First-principles data

Calculations on adsorbed CF4 on Cu(111) with rev-vdW-DF2 (remark: this method missed its lab check) yield an adsorption energy (negative if bound) of -0.13 eV and a formation energy (against HF(g), CH4(g) and H2(g)) of 2.38 eV.

With rev-vdW-DF2//r2SCAN+rVV10, we obtain for HNMe2 adsorbed on amorphous Si3N4 with 4.3 NH2 and 4.3 NH per nm² (adsorbed without dissociation, 0.86/nm²) (remark: not checked against measurements; one small patch, and a learned potential made the glass; the surface is metastable, as it has a lower form) an adsorption energy (negative if bound) of -0.73 eV.

Calculations on Ta(NtBu)(NEt2)3 adsorbed on fluorinated α-Al2O3(0001), with 15.3 bridging F per nm² (adsorbed without dissociation, 0.73/nm²) with rev-vdW-DF2//r2SCAN+rVV10 (remark: not checked against measurements) yield an adsorption energy (negative if bound) of -0.74 eV.

With ωB97M-V//r2SCAN+rVV10, we obtain for Si(nPr)Cl3 adsorbed on Si(100)-(2×1), with one OH and one H on each dimer, and every OH on the same side of the row (adsorbed without dissociation, 0.85/nm²) (remark: not checked against measurements) an adsorption energy (negative if bound) of -0.56 eV.

With RPBE-D3//r2SCAN+rVV10, we obtain for atomic Cl adsorbed on hydroxylated anatase TiO2(001), with 4.7 terminal OH per nm² (coverage of 0.78 × 10¹⁴ cm⁻²) (remark: not checked against measurements; the real surface's reconstruction is left out) an adsorption energy (negative if bound) of -0.60 eV and an adsorption energy (against half a free Cl2 molecule) of 0.69 eV.

Calculations on HCOOH on Ru(0001) with preadsorbed ethylbenzene (1.3 molecules/nm²) (1.59 nm² cell, PhEt: ethylbenzene) with r2SCAN+rVV10//rev-vdW-DF2 (remark: the same calculation in rev-vdW-DF2 missed its lab check on clean surfaces) yield an adsorption energy (negative if bound) of -0.89 eV.

Calculations on O2/δ-Ni2Si(100) (Ni-terminated, axes b < a < c) with r2SCAN+rVV10//rev-vdW-DF2 (remark: the same calculation in rev-vdW-DF2 missed its lab check; some starts fell apart, so it may be short-lived) yield an adsorption energy (negative if bound) of -1.76 eV and a formation energy (against H2O(g) and H2(g)) of 3.21 eV.

With optB88-vdW//rev-vdW-DF2, we obtain for adsorbed MoI4 on Si-terminated Mo3Si(110) (remark: the same calculation in rev-vdW-DF2 missed its lab check) an adsorption energy (negative if bound) of -3.94 eV and a formation energy (against Mo(s), HI(g) and H2(g)) of -5.21 eV.